First-principles data

formula	symmetry	case	experiment	functional	remark	result
In4S2Se3Te	-	sheet	-	PBEsol+D3(BJ)	doubtful	ionization energy 5.72 eV
BaMgGe	P4/nmm, no. 129	-	-	HSE12	-	computed VBM–CBM gap 0.00 eV
PtAu2Zn	P4mm, no. 99	Hg_Zn defect, 1/8 substitution	-	HSE06	-	DOS near EF (about ±0.4 eV) 0.249 states/eV per atom
RbNaCdTeSe	Ama2	-	-	LDA	doubtful: it includes the strain energy of another functional's geometry	ΔEf -0.85 eV/atom
(10-10) SrCa2O3 surface	P-3m1, no. 164	film 12.0 angstroms in thickness	-	HSE06	-	CBM depth below vacuum 2.09 eV
Ba6Ni5O15	R32	neutral Ni vacancy (site 1 of 3), 26-atom cell, from the pure elements	-	GGA-PBEsol	-	formation enthalpy 2.90 eV
(11-20) MgCd2Sn2Se5 surface	R3m, no. 160	film 6.1 angstroms in thickness	-	GGA-PBEsol	-	work function Φ 4.53 eV
CaPd4Sn2	I4/mcm	-	-	PET-OMat-S (machine-learned potential)	-	Hill shear modulus 14.03 GPa; E_VRH 40.20 GPa; second-order elastic constant C11 117.3 GPa; second-order elastic constant C12 82.05 GPa; second-order elastic constant C13 92.36 GPa; second-order elastic constant C33 132.1 GPa
Y6ScAlN8	R-3m, no. 166	Sc_Y× defect (site 3 of 3), relative to the pure elements, supercell of 48 atoms	-	r²SCAN	-	formation enthalpy -0.43 eV
(001) Cs2IrOCl5 surface	Cmcm, no. 63	film 4.3 angstroms in thickness	-	GGA-PBEsol	-	surface energy σ 0.09 J m⁻²
CsAcTe2	R-3m	(11-20) surface, 4.8 Å film	-	r²SCAN	-	computed VBM–CBM gap 2.77 eV
Ti2Ta4Nb	P-1, no. 2	-	-	HSE12s	-	DOS near EF (about ±0.2 eV) 1.059 states/eV per atom
InB4P5	Cm, no. 8	v_P× defect (next to 3 B), 30 atoms per supercell	-	GFN1-xTB (tight binding)	-	DOS near EF (about ±0.4 eV) 0.114 states/eV per atom
Y3FeAg	-	(010) film, approximately 8 Å thick, indexed in the ordered unit cell, with Au on the outermost Ag sites	-	optPBE-vdW	-	DOS near EF (about ±0.2 eV) 1.084 states/eV per atom; spin polarisation in the vicinity of the Fermi level -5.04 %; largest on-site spin moment 0.161 μ_B
(110) La2Ni2Au surface	Cmmm, no. 65	film 11.3 angstroms in thickness	-	MACE-MPA-0 (machine-learned potential)	-	surface energy σ 1.00 J m⁻²
ZrTi4Fe5	P4/mmm, no. 123	-	-	MACE-MPA-0 (machine-learned potential)	-	ΔEf -0.34 eV/atom
CuO	P42/mmc	-	-	HSE06	-	bulk modulus B 158 GPa
ScBr2I	C2/m, no. 12	-	-	HSE06+D3	-	computed Eg^dir 3.867 eV
B2 PtAl	Pm-3m	-	PtAl (P213): density = 12.8 g/cm³ (X-ray)	r²SCAN	-	a-axis lattice constant 3.066 Å; crystallographic density Dx 12.80 g cm⁻³; mean nearest-neighbour distance 2.655 Å; shortest interatomic distance d_min 2.655 Å
Ta2NbMo3Co15Pt3	P1, no. 1	-	-	r²SCAN	doubtful	volume per atom 12.4 A^3/atom
Sc2NiAl4Ge2	I4/mmm	(101) surface, 7.8 Å film	-	vdW-DF3-opt1	-	work function Φ 4.29 eV
KCdBi	P4/nmm, no. 129	-	-	PET-OMAD-S (machine-learned potential)	-	bulk modulus B 20 GPa
La3Rh2In3	P31m, no. 157	-	-	MS-PBEl	-	DOS near EF (about ±0.4 eV) 0.739 states/eV per atom
HfPtS2Se2	P-3m1, no. 164	Pt_Se× defect, relative to the pure elements, supercell of 24 atoms	-	r2SCAN-L	doubtful: it includes the strain energy of another functional's geometry	formation enthalpy 1.50 eV
wurtzite boron monophosphide	-	Cl_P defect, 1/36 substitution	-	SevenNet-l3i5 (machine-learned potential)	-	substitution energy 2.48 eV
(110) MoPt2 surface	Immm, no. 71	film 13.5 angstroms in thickness	-	r2SCAN+SOC	-	work function Φ 5.24 eV
LaPdSi	Fdd2	-	-	GGA-PBEsol	-	DOS near EF (about ±0.4 eV) 0.676 states/eV per atom
Au2In3Sb	P-4m2, no. 115	-	-	r2SCAN+SOC	-	DOS near EF (about ±0.4 eV) 0.333 states/eV per atom
(110) silver astatide surface	F-43m, no. 216	film 14.1 angstroms in thickness	-	HLE17	doubtful: the cells may differ in a second way, such as a distortion that only some of them made, so their differences needn't come from the stated change	computed Eg^dir 1.737 eV
(010) Sr2Cu surface	C2/m, no. 12	film 6.4 angstroms in thickness	-	SevenNet-l3i5 (machine-learned potential)	-	surface energy σ 0.30 J m⁻²
VMnFeAl	F-43m	-	-	GGA-PBEsol	-	ΔEf -0.37 eV/atom
Sr4Ca6PdIr3	P1	-	-	PET-MAD-S 1.6 (machine-learned potential)	-	ΔEf -0.30 eV/atom